With r2SCAN+rVV10, we obtain for a C atom (in C7H5O2Ru; bonded to H, 2 C and Ru; one of 5 alike) of the adsorbed product of the step O-H* + RuCpEt(CO)2 → O-Ru(C5H5)(CO)2* + C2H6 on α-cristobalite SiO2(101) with 4.9 single silanols per nm² (coverage 0.61 per nm²) (remark: the product may have lower forms) a bond length C-H of 1.08 Å, a bond length C-C of 1.42 Å, a bond length C-Ru of 2.31 Å and a height above the adsorbate-free surface's top heavy atom of 1.3 Å.